Simulation summary

[r2SCAN] triclinic Al1 O6 Pt1 Sr2 (P-1): calculated band gap = 0.0 eV
[r2SCAN] orthorhombic Al1 Sb1 Ti6 (Amm2): net magnetic moment = 0.0 μB/atom
[r2SCAN+U shifted to the HSE06 gap] triclinic Co2 O24 P6 Ti3 V1 (P1): calculated onset above band gap = 0.00 eV, onset of direct absorption at 10 per μm = 1.48 eV, direct absorption at 589 nm = 0.69 per μm, efficiency of an ideal solar cell 0.5 μm thick by direct absorption = 23.3 %
[r2SCAN] YAu2Ga3 (C2/m): mean Bader charge (Y) = 1.75 e, mean Bader charge (Au) = -1.23 e, mean Bader charge (Ga) = 0.24 e
[r2SCAN] cubic Ag1 Mg2 Pt1 (Fm-3m): reflectance (450 nm) = 68 %, reflectance (550 nm) = 61 %, reflectance (633 nm) = 81 %, reflectance (650 nm) = 83 %
[r2SCAN] orthorhombic Mg5 Pd2 Sr1 (Immm): interband ε2 (0.5 eV) = 112, interband ε2 (0.75 eV) = 51, interband ε2 (1 eV) = 31, interband ε2 (1.25 eV) = 21, interband ε2 (1.5 eV) = 13, interband ε2 (2 eV) = 6.6
[r2SCAN] orthorhombic Al1 Au4 Ca1 (Cmcm): quadrupole coupling size (Al) = 6.54 MHz, highest NQR line (Al) = 1.75 MHz
[r2SCAN] tetragonal Co3 Mn1 Pt12 (P4/mmm): magnetisation = 0.70 T, spin polarisation at Fermi level = 1 %
[r2SCAN] rhombohedral Au1 Mg4 Pt1 (R-3m): plasma frequency = 6.04 eV, rms Fermi velocity = 8.97 ×10⁵ m/s, resistivity times mean free path = 13.0 ×10⁻¹⁶ Ω m², lowest plasma frequency = 5.62 eV, highest plasma frequency = 6.24 eV, resistivity times mean free path along best axis = 12.5 ×10⁻¹⁶ Ω m²
[r2SCAN+U shifted to the HSE06 gap] monoclinic O8 Sn1 V3 (Cm): calculated onset above band gap = 0.00 eV, onset of direct absorption at 10 per μm = 1.41 eV, direct absorption at 589 nm = 17 per μm, efficiency of an ideal solar cell 0.5 μm thick by direct absorption = 33.6 %
[r2SCAN] rhombohedral Ga1 Ir2 Rh1 Sc4 (R-3m): interband ε2 (3 eV) = 8.7, interband ε2 (5 eV) = 13
[r2SCAN+rVV10] triclinic C16H10BrNO2 (P-1): energy above hull = 277 meV/atom, cohesive energy = 5.37 eV/atom, density = 1.70 g/cm³
[r2SCAN] tetragonal Au3 Ge4 La2 Ti1 (P-4m2): mean Bader charge (La) = 1.61 e, mean Bader charge (Ti) = 1.23 e, mean Bader charge (Au) = -1.06 e, mean Bader charge (Ge) = -0.32 e
[r2SCAN+rVV10] monoclinic ordered SrI1.5Br0.5 (C2/m): electron mass (along b) = 0.50 m_e, electron mass (at 17° from [10−1]) = 1.1 m_e, electron mass (at 8° from [101]) = 1.7 m_e
[r2SCAN] Ag6Au3Sn (P21/m): states at the Fermi level = 0.28 per eV per atom
[r2SCAN shifted to the HSE06 gap] La2MnTiS6 (P21/c): refractive index at 589 nm (at 61° from a) = 3.45, refractive index at 589 nm (at 41° from c) = 3.76, refractive index at 589 nm (at 35° from b) = 3.98
[r2SCAN] tetragonal Cu1 Sn1 Ti1 (I4/mmm): mean Bader basin volume (Ti) = 12.1 Å³, mean Bader basin volume (Cu) = 14.5 Å³, mean Bader basin volume (Sn) = 25.2 Å³
[r2SCAN] orthorhombic C1 La2 N6 Si4 (Pnma): hole mass (along b) = 1.3 m_e, hole mass (along a) = 2.2 m_e, hole mass (along c) = 3.0 m_e
[r2SCAN] monoclinic Ga3 Ir1 Y3 (C2/m), 193Ir Mössbauer spectrum: isomer shift against Ir metal (Ir) = 0.64 mm/s
[HSE06] triclinic Cr1 Cs1 S4 U1 (P-1): calculated least direct gap = 1.76 eV
[r2SCAN] orthorhombic Ba1 Sn2 Zn1 (Cmcm): reflectance (450 nm) = 48 %, reflectance (550 nm) = 49 %, reflectance (633 nm) = 49 %, reflectance (650 nm) = 50 %
[r2SCAN] CeAlSi2 (P-3m1): resistivity times mean free path along worst axis = 105 ×10⁻¹⁶ Ω m²
[r2SCAN+U] trigonal Mo2 Ni1 O8 Pb1 (P-3m1): magnetisation = 0.12 T
[r2SCAN] Y5ZnSi2 (I4/mcm): electrons per atom (filled shells, Y 4d) = 2.1, band centre from the Fermi level (filled shells, Y 4d) = -1.58 eV, electrons per atom (filled shells, Zn 3d) = 9.9, band centre from the Fermi level (filled shells, Zn 3d) = -6.81 eV, electrons per atom (filled shells, Si 3p) = 3.1, band centre from the Fermi level (filled shells, Si 3p) = -2.51 eV
[r2SCAN] orthorhombic Al4 Au4 Mg3 (Immm): colour CIELAB (L*) = 87, colour CIELAB (a*) = 0.00, colour CIELAB (b*) = 5, colour CIELAB (C*) = 5
[r2SCAN] trigonal Al2 Pt3 Ti1 (P-3m1): volume = 15 Å³/atom
[r2SCAN] orthorhombic Au6 Ca5 La1 (Cmmm): mean Bader charge (Ca) = 1.39 e, mean Bader charge (La) = 1.49 e, mean Bader charge (Au) = -1.41 e
[r2SCAN] tetragonal Hf2 Ir3 Ni1 Si4 (P-4m2): permittivity at 633 nm (ε1) = 1.1, permittivity at 633 nm (ε2) = 18
[r2SCAN] orthorhombic In3 La2 (Fdd2): formation energy = -0.7 eV/atom
[r2SCAN] tetragonal Ir1 Mo1 Ni2 (I-4m2): states at Fermi level with spin-orbit coupling = 0.79 per eV per atom
[r2SCAN+rVV10] monoclinic Ag1 Se3 Te1 (C2/m): shear modulus = 9.4 GPa, Young's modulus = 25.2 GPa, Poisson ratio = 0.34, density = 5.52 g/cm³, hydrostatic bulk modulus = 22.2 GPa, universal anisotropy index = 3.5
[GW (G0W0@HSE06)] orthorhombic Ag2 S2 Sn1 Te2 Zn1 (Fmm2): calculated band gap = 0.5 eV